First-principles data

With RPBE on r2SCAN geometries, we obtain for vacancy-mediated Sn diffusion in tetragonal NbAl$_3$ (space group I4/mmm, tetragonal) (substituting for Al, as a complex with a vacant Al site) (remark: the same calculation in r2SCAN missed its lab check) an E$_a$ for diffusion at constant c$_v$ of 0.56 eV.

Calculations on vacancy-mediated Si diffusion in hexagonal MoC (space group P-6m2, hexagonal) (substituting for C, as a complex with a vacant C site) with optB86b-vdW on r2SCAN geometries (remark: the same calculation in r2SCAN missed its lab check) yield an E$_a$ for diffusion at constant c$_v$ of 2.22 eV.

Calculations on vacancy-mediated Fe diffusion in hexagonal Ti$_2$AlN (space group P6$_3$/mmc, hexagonal) (substituting for Al, as a complex with a vacant Al site) with r2SCAN meta-GGA (remark: this method missed its lab check) yield an E$_a$ for diffusion at constant c$_v$ of 0.85 eV.

Calculations on vacancy-mediated Pt diffusion in orthorhombic TiSi$_2$ (space group Cmcm, orthorhombic) (Ti-site substitution plus Ti vacancy, a < c < b cell convention) with r2SCAN meta-GGA (remark: this method missed its lab check) yield an E$_a$ for diffusion at constant c$_v$ of 3.77 eV.

Calculations on vacancy-mediated Sn diffusion in hexagonal NbN (space group P-6m2, hexagonal) (substituting for Nb, as a complex with a vacant Nb site) with r2SCAN meta-GGA (remark: this method missed its lab check) yield an E$_a$ for diffusion at constant c$_v$ of 2.87 eV.

With RPBE on r2SCAN geometries, we obtain for vacancy-mediated La diffusion in trigonal Ta$_2$C (space group P-3m1, trigonal) (substituting for Ta, as a complex with a vacant Ta site) (remark: the same calculation in r2SCAN missed its lab check) an E$_a$ for diffusion at constant c$_v$ of 2.08 eV.

With optB86b-vdW on r2SCAN geometries, we obtain for vacancy-mediated Sb diffusion in cubic PtAl$_2$ (space group Fm-3m, cubic) (substituting for Al, as a complex with a vacant Al site) (remark: the same calculation in r2SCAN missed its lab check) an E$_a$ for diffusion at constant c$_v$ of 0.85 eV.

With optB86b-vdW on r2SCAN geometries, we obtain for Fe migration by the vacancy mechanism in ZrN (space group Fm-3m) (on N's site, paired with a vacancy of N) (remark: the same calculation in r2SCAN missed its lab check) an E$_a$ for diffusion at constant c$_v$ of 2.74 eV.

Calculations on vacancy-mediated Cd diffusion in cubic RuTi (space group Pm-3m, cubic) (substituting for Ru, as a complex with a vacant Ru site) with r2SCAN meta-GGA (remark: this method missed its lab check; an upper bound) yield an E$_a$ for diffusion at constant c$_v$ of 4.03 eV.

Calculations on Cr migration by the vacancy mechanism in V2AlC (space group P63/mmc) (on Al's site, paired with a vacancy of Al) with r2SCAN meta-GGA (remark: this method missed its lab check) yield an E$_a$ for diffusion at constant c$_v$ of 1.05 eV.

Calculations on Mo migration by the vacancy mechanism in Ru2Al3 (space group I4/mmm) (on Ru's site, paired with a vacancy of Ru) with RPBE on r2SCAN geometries (remark: the same calculation in r2SCAN missed its lab check; an upper bound) yield an E$_a$ for diffusion at constant c$_v$ of 2.72 eV.

With r2SCAN meta-GGA, we obtain for vacancy-mediated Ge diffusion in cubic ScAl (space group Pm-3m, cubic) (from substitutional Ge on the Sc sublattice plus an Sc vacancy, the most stable pair having Ge on an Al site) (remark: this method missed its lab check; an upper bound) an E$_a$ for diffusion at constant c$_v$ of 0.71 eV.

With r2SCAN meta-GGA, we obtain for vacancy-mediated Zn diffusion in cubic RuSi (space group Pm-3m, cubic) (substituting for Ru, as a complex with a vacant Ru site) (remark: this method missed its lab check; an upper bound) an E$_a$ for diffusion at constant c$_v$ of 3.58 eV.

With RPBE on r2SCAN geometries, we obtain for vacancy-mediated Be diffusion in orthorhombic MoN (space group Pnma, orthorhombic) (replacing molybdenum, paired with a molybdenum vacancy, with b < c < a) (remark: the same calculation in r2SCAN missed its lab check; the perfect host can distort, which makes this less sure; a structure wasn't relaxed in its final electronic state) an E$_a$ for diffusion at constant c$_v$ of 1.86 eV.

Calculations on vacancy-mediated Sn diffusion in cubic Mo$_3$Al (space group Pm-3n, cubic) (substituting for Mo, as a complex with a vacant Mo site) with PBEsol on r2SCAN geometries (remark: the same calculation in r2SCAN missed its lab check; an upper bound) yield an E$_a$ for diffusion at constant c$_v$ of 2.46 eV.

Calculations on vacancy-mediated Ir diffusion in cubic RhAl (space group Pm-3m, cubic) (from substitutional Ir on the Al sublattice plus an Al vacancy, the most stable pair having Ir on an Rh site) with PBEsol on r2SCAN geometries (remark: the same calculation in r2SCAN missed its lab check; an upper bound) yield an E$_a$ for diffusion at constant c$_v$ of 2.01 eV.

Calculations on W migration by the vacancy mechanism in AuAl2 (space group Fm-3m) (on Al's site, paired with a vacancy of Al) with r2SCAN meta-GGA (remark: this method missed its lab check) yield an E$_a$ for diffusion at constant c$_v$ of 1.41 eV.

With optB86b-vdW on r2SCAN geometries, we obtain for vacancy-mediated Mn diffusion in hexagonal Ta$_2$AlC (space group P6$_3$/mmc, hexagonal) (substituting for Al, as a complex with a vacant Al site) (remark: the same calculation in r2SCAN missed its lab check) an E$_a$ for diffusion at constant c$_v$ of 0.94 eV.

Calculations on vacancy-mediated Zn diffusion in cubic Mo$_3$Si (space group Pm-3n, cubic) (substituting for Mo, as a complex with a vacant Mo site) with RPBE on r2SCAN geometries (remark: the same calculation in r2SCAN missed its lab check; an upper bound) yield an E$_a$ for diffusion at constant c$_v$ of 1.70 eV.

With RPBE on r2SCAN geometries, we obtain for vacancy-mediated Rh diffusion in hexagonal TaSi$_2$ (space group P6$_2$22, hexagonal) (substituting for Ta, as a complex with a vacant Ta site) (remark: the same calculation in r2SCAN missed its lab check; an upper bound; a lower path may be missing) an E$_a$ for diffusion at constant c$_v$ of 4.98 eV.

With optB86b-vdW on r2SCAN geometries, we obtain for Mn migration by the vacancy mechanism in IrAl (space group Pm-3m) (on Al's site, paired with a vacancy of Al) (remark: the same calculation in r2SCAN missed its lab check) an E$_a$ for diffusion at constant c$_v$ of 2.95 eV.

Calculations on Fe migration by the vacancy mechanism in CoSi2 (space group Fm-3m) (on Co's site, paired with a vacancy of Co) with r2SCAN meta-GGA (remark: this method missed its lab check; an upper bound; a lower path may be missing) yield an E$_a$ for diffusion at constant c$_v$ of 2.22 eV.

Calculations on vacancy-mediated Zr diffusion in cubic Al$_3$Sc (space group Pm-3m, cubic) (from substitutional Zr on the Al sublattice plus an Al vacancy, the most stable pair having Zr on an Sc site) with r2SCAN meta-GGA (remark: this method missed its lab check; an upper bound) yield an E$_a$ for diffusion at constant c$_v$ of 1.07 eV.

Calculations on vacancy-mediated Sb diffusion in cubic ZrC (space group Fm-3m, cubic) (substituting for Zr, as a complex with a vacant Zr site) with PBEsol on r2SCAN geometries (remark: the same calculation in r2SCAN missed its lab check; a lower path may be missing) yield an E$_a$ for diffusion at constant c$_v$ of 2.70 eV.